compound & space group & system & functional & remark & result \\
\hline
Ho$_3$GaO$_6$ & Cmc2$_1$ & - & r2SCAN & - & per-axis rms displacement of Ho atoms from equilibrium at 298 K 0.062 Å; per-axis rms displacement of Ga atoms from equilibrium at 298 K 0.066 Å; per-axis rms displacement of O atoms from equilibrium at 298 K 0.075 Å \\
NaScCl4 & Pbcn & - & r²SCAN+rVV10 & - & centroid of the Na-projected phonon DOS 152 cm⁻¹; centroid of the Sc-projected phonon DOS 230 cm⁻¹; centroid of the Cl-projected phonon DOS 164 cm⁻¹ \\
ordered SnSe$_{0.5}$S$_{0.5}$ & Pmn2$_1$ & - & r²SCAN + spin-orbit coupling & The undoped crystal's own electrons and holes change the coefficient by 10 μV/K or more up to 10¹⁸ per cm³ at 900 K, and the second set's often at heavier doping and lower temperature too. Those values hang on the gap, and on giving electrons and holes the same relaxation time. r2SCAN usually makes a gap too narrow. HSE06 gives these bands a gap of 1.01 eV & undoped electrical conductivity over relaxation time along the a axis at 600 K 0.0027 ×10¹⁸ per Ω m s; undoped electrical conductivity over relaxation time along the a axis at 900 K 0.073 ×10¹⁸ per Ω m s; σ$_b$/τ (undoped, 600 K) 0.00078 ×10¹⁸ per Ω m s; σ$_b$/τ (undoped, 900 K) 0.032 ×10¹⁸ per Ω m s; relaxation-time-normalized electrical conductivity of the undoped crystal parallel to the c axis at 600 K 0.0021 ×10¹⁸ per Ω m s; relaxation-time-normalized electrical conductivity of the undoped crystal parallel to the c axis at 900 K 0.056 ×10¹⁸ per Ω m s \\
SrMnAsF & P4/nmm & - & r²SCAN and HSE06 & - & frequency of the strongest IR mode 231 cm⁻¹; IR intensity of the most intense mode 283 km/mol; sum of infrared (IR) band intensities 1006 km/mol; maximum polar LO phonon wavenumber 371 cm⁻¹ \\
Ag$_3$SbSe$_2$S$_2$ & C2 & electron transport & HSE06 + spin-orbit coupling & - & highest power factor normalised by the relaxation time at 300 K 1.8 ×10¹⁰ W/(m K² s); highest power factor normalised by the relaxation time at 600 K 6.2 ×10¹⁰ W/(m K² s); highest power factor normalised by the relaxation time at 900 K 14 ×10¹⁰ W/(m K² s) \\
ZnFeF4 & Cmmm & at 300 K & r²SCAN+U & - & lattice heat conductivity 7.0 W m⁻¹ K⁻¹; lattice thermal conductivity without isotope scattering 7.0 W m⁻¹ K⁻¹; lattice thermal conductivity at a grain size of 100 nm 5.7 W m⁻¹ K⁻¹; phononic thermal diffusivity 2.3 mm²/s; C$_V$ per unit volume 3.02 MJ/(m³ K); anharmonic phonon linewidth as a percentage of phonon frequency (weighted by heat capacity) 3.4 \\
RbSmO2 & R-3m & at 600 K & r2SCAN & - & frequency below which phonons contribute 50% of κ$_L$ in 100 nm grains 89 cm⁻¹; frequency below which phonons contribute 90% of κ$_L$ in 100 nm grains 184 cm⁻¹ \\
CaLaPS & R3m & - & r²SCAN+rVV10 & - & phonon cutoff frequency 324 cm⁻¹; highest LO phonon frequency at Γ 324 cm⁻¹; mean vibrational frequency 181 cm⁻¹; Debye temperature θ$_D$ from the average phonon frequency 347 K; width of the largest phonon bandgap 0 cm⁻¹; zero-point energy 33.6 meV atom⁻¹ \\